{"compound": "ordered Mg0.5Zn0.5S", "space_group": "#8", "method": "r2SCAN with spin–orbit coupling", "SOC-induced split-off energy of the valence band [eV]": 0.066, "spin-orbit-induced spin splitting in the valence band [meV]": 0.00, "k-linear spin-splitting coefficient of the valence band [eV Å]": 0.07, "spin splitting ΔCB [meV]": 0.00}
{"compound": "Sr6PdAg", "space_group": "P-31c", "method": "r2SCAN", "occupation n_4d per Pd atom": 9.8, "normalized first moment of the occupied Pd 4d projected density of states about EF [eV]": -3.05, "occupation n_4d per Ag atom": 9.9, "normalized first moment of the occupied Ag 4d projected density of states about EF [eV]": -5.23}
{"compound": "Mg2Au4Zn", "space_group": "#12", "method": "r2SCAN", "C_abs/V of a small sphere in water (400–700 nm) [μm²/μm³]": 17, "C_abs/V of a small sphere in water (700–1350 nm) [μm²/μm³]": 2.5}
{"compound": "Ba2PtO3", "space_group": "#71", "method": "r2SCAN with spin–orbit coupling", "spin-orbit-induced spin splitting in the valence band [meV]": 0.00, "k-linear spin-splitting coefficient of the valence band [eV Å]": 0.00, "spin splitting ΔCB [meV]": 0.00, "conduction-band spin-splitting coefficient α [eV Å]": 0.00}